Computed values

crystal & case & method & remark & result \\
\hline
amorphous InGaZnO₄ generated with a cooling rate of 3 K/ps & O atom (bonded to 2 In and 2 Zn at 2.03 to 2.14 Å), non-defective cell, melt-quench realization 1 & LAK on r²SCAN geometries & such values missed their lab check; a learned potential made the glass; the sign means little, as η is near 1 & ¹⁷O quadrupolar coupling constant C_Q -1.28 MHz \\
amorphous multicomponent oxide with In, Ga and Zn cations in a mole ratio of 4:1:1 & O atom (bonded to 2 In, 1 Ga and 1 Zn at 2.00 to 2.30 Å), non-defective cell, melt-quench realization 3 & r²SCAN & such values missed their lab check; a learned potential made the glass & ¹⁷O quadrupolar coupling constant C_Q 1.67 MHz; asymmetry parameter η of the electric field gradient tensor 0.85 \\
a-In-Zn-O (cation ratio In:Zn = 2:1) & O atom (bonded to 4 In; 3.07 Å from the defect) at an O vacancy (charge +2; the missing O was bonded to 4 In; nearest metals In at 2.0 Å, In at 2.1 Å, In at 2.3 Å, In at 2.6 Å and In at 3.4 Å) & HSE06 on r²SCAN geometries & such values missed their lab check; a learned potential made the glass & ¹⁷O quadrupolar coupling constant C_Q -2.58 MHz \\
amorphous multicomponent oxide with In, Ga and Zn cations in a mole ratio of 1:1:4 & O atom (bonded to 2 Ga and 1 Zn; 2.73 Å from the defect) at an O vacancy holding two H (charge 0; as two H on metals; the missing O was bonded to 2 Ga and 1 Zn; nearest metals Zn at 1.9 Å, Ga at 1.9 Å, Ga at 2.1 Å, Ga at 3.0 Å and Ga at 3.1 Å) & r²SCAN & such values missed their lab check; a learned potential made the glass; includes a lasting rearrangement of the glass & ¹⁷O quadrupolar coupling constant C_Q 5.49 MHz; asymmetry parameter η of the electric field gradient tensor 0.45 \\